Computed values

ordered Ge1.5Si1.5N4 in P-6, hexagonal, biaxially strained by +1.5% in the (0001) plane, cell otherwise fixed / DFT-PBEsol / electron effective mass 0.34 mₑ
ZnGeO2 in Cmc21 / TASK / electron effective mass 0.36 mₑ